HfZrO$_4$ (hafnium zirconate) in P$\bar{1}$, Hf-site Re, ordered alloy by DFT-HSE06 -> Re–O nearest-neighbour bond length for charge 0 1.95 Å, displacement of Re from the lattice site in charge state 0 0.24 Å, Re–O nearest-neighbour bond length for charge -1 2.00 Å, displacement of Re from the lattice site in charge state -1 0.23 Å, Re–O nearest-neighbour bond length for charge -3 2.03 Å, displacement of Re from the lattice site in charge state -3 0.65 Å
monoclinic WO$_3$ (tungstia) in P2$_1$/c, W-site Re by DD-RSH-CAM -> Re–O nearest-neighbour bond length for charge +1 1.69 Å, displacement of Re from the lattice site in charge state +1 0.05 Å, Re–O nearest-neighbour bond length for charge 0 1.68 Å, displacement of Re from the lattice site in charge state 0 0.07 Å, Re–O nearest-neighbour bond length for charge -1 1.68 Å, displacement of Re from the lattice site in charge state -1 0.12 Å